r²SCAN shifted to the HSE06 gap + SOC predicts that TlBi2Cl7 (thallium bismuth chloride) [P-1] has a static refractive index n(0) of 2.17, an electronic part of the relative permittivity (ε_el) of 4.70, a real refractive index (589 nm) of 2.28, a double refraction at long wavelengths of 0.036, an optical birefringence at 589 nm of 0.041 and an Abbe number (ν_d) of 13.
r²SCAN shifted to the HSE06 gap gives KAg(SO4)2 [P-1] a static refractive index n(0) of 2.17, an electronic part of the relative permittivity (ε_el) of 4.70, a real refractive index (589 nm) of 3.05, a double refraction at long wavelengths of 0.865, an optical birefringence at 589 nm of 2.278 and an absorption threshold for vertical transitions at α = 1 μm⁻¹ of 2.18 eV.
r²SCAN+rVV10 shifted to the HSE06 gap predicts that C13H14BrN3O2 [P-1] has a static refractive index n(0) of 1.73, an electronic part of the relative permittivity (ε_el) of 3.00, a real refractive index (589 nm) of 1.77, a double refraction at long wavelengths of 0.310, an optical birefringence at 589 nm of 0.352 and an Abbe number (ν_d) of 26.
r²SCAN+U shifted to the HSE06 gap predicts that BaVO(H2PO4)(PO4)·H2O [P21/c] has a static refractive index n(0) of 1.69, an electronic part of the relative permittivity (ε_el) of 2.85, a real refractive index (589 nm) of 1.71, a double refraction at long wavelengths of 0.115, an optical birefringence at 589 nm of 0.123 and an Abbe number (ν_d) of 53.
r²SCAN shifted to the HSE06 gap predicts that Rb3YNb2O8 [P-3m1] has a static refractive index n(0) of 1.77, an electronic part of the relative permittivity (ε_el) of 3.15, a real refractive index (589 nm) of 1.80, a double refraction at long wavelengths of 0.059, an optical birefringence at 589 nm of 0.063 and an Abbe number (ν_d) of 41.
r²SCAN+rVV10 shifted to the HSE06 gap gives C11H10MoNO4Pt [P-1] a static refractive index n(0) of 2.15, an electronic part of the relative permittivity (ε_el) of 4.63, a real refractive index (589 nm) of 2.41, a double refraction at long wavelengths of 0.285, an optical birefringence at 589 nm of 0.664 and an absorption threshold for vertical transitions at α = 1 μm⁻¹ of 2.46 eV.
As measured, Cs3ZrF7 (face-centered cubic, Fm-3m) has a refractive index of 1.47 (stoichiometric composition). r²SCAN shifted to the HSE06 gap gives Cs3ZrF7 (cesium zirconium fluoride) [Cm] a static refractive index n(0) of 1.50, an electronic part of the relative permittivity (ε_el) of 2.24, a real refractive index (589 nm) of 1.51, a double refraction at long wavelengths of 0.008, an optical birefringence at 589 nm of 0.008 and an Abbe number (ν_d) of 79.
r²SCAN shifted to the HSE06 gap gives double perovskite Sr2InSbO6 a static refractive index n(0) of 1.92, an electronic part of the relative permittivity (ε_el) of 3.69, a real refractive index (589 nm) of 1.96, a double refraction at long wavelengths of 0.010, an optical birefringence at 589 nm of 0.011 and an Abbe number (ν_d) of 32.
r²SCAN shifted to the HSE06 gap predicts that sodium trichloride (NaCl3) [Pnma] has a static refractive index n(0) of 1.98, an electronic part of the relative permittivity (ε_el) of 3.93, a real refractive index (589 nm) of 2.09, a double refraction at long wavelengths of 0.711, an optical birefringence at 589 nm of 0.858 and an Abbe number (ν_d) of 12.
r²SCAN shifted to the HSE06 gap gives Ag7NbS6 (silver niobium sulfide) [P1] a static refractive index n(0) of 2.84, an electronic part of the relative permittivity (ε_el) of 8.07, a real refractive index (589 nm) of 3.41, a double refraction at long wavelengths of 0.139, an optical birefringence at 589 nm of 0.272 and an absorption threshold for vertical transitions at α = 1 μm⁻¹ of 1.66 eV.
r²SCAN shifted to the HSE06 gap predicts that AgTe2F9 [P-1] has a static refractive index n(0) of 1.64, an electronic part of the relative permittivity (ε_el) of 2.69, a real refractive index (589 nm) of 1.66, a double refraction at long wavelengths of 0.059, an optical birefringence at 589 nm of 0.065 and an Abbe number (ν_d) of 44.
r²SCAN+U shifted to the HSE06 gap gives Mg14NiMnO16 (magnesium nickel manganese oxide) [Pmmm] a static refractive index n(0) of 1.74, an electronic part of the relative permittivity (ε_el) of 3.04, a real refractive index (589 nm) of 1.76, a double refraction at long wavelengths of 0.038, an optical birefringence at 589 nm of 0.050 and an Abbe number (ν_d) of 45.
r²SCAN shifted to the HSE06 gap predicts that GeRuS [Pmn21] has a static refractive index n(0) of 3.96, an electronic part of the relative permittivity (ε_el) of 15.7, a real refractive index (589 nm) of 5.24, a double refraction at long wavelengths of 0.398, an optical birefringence at 589 nm of 0.974 and an absorption threshold for vertical transitions at α = 1 μm⁻¹ of 1.67 eV.
r²SCAN shifted to the HSE06 gap gives CsPdCr2O8 (cesium palladium chromium oxide) [P-3] a static refractive index n(0) of 2.29, an electronic part of the relative permittivity (ε_el) of 5.24, a real refractive index (589 nm) of 2.71, a double refraction at long wavelengths of 0.221, an optical birefringence at 589 nm of 1.301 and an absorption threshold for vertical transitions at α = 1 μm⁻¹ of 1.82 eV.
r²SCAN+U shifted to the HSE06 gap predicts that LiCdCoF6 (lithium cadmium cobalt fluoride) [C2/c] has a static refractive index n(0) of 1.57, an electronic part of the relative permittivity (ε_el) of 2.47, a real refractive index (589 nm) of 1.59, a double refraction at long wavelengths of 0.031, an optical birefringence at 589 nm of 0.036 and an Abbe number (ν_d) of 32.
r²SCAN shifted to the HSE06 gap gives BiCmO3 [C2/m] a static refractive index n(0) of 2.29, an electronic part of the relative permittivity (ε_el) of 5.26, a real refractive index (589 nm) of 2.38, a double refraction at long wavelengths of 0.057, an optical birefringence at 589 nm of 0.068 and an Abbe number (ν_d) of 20.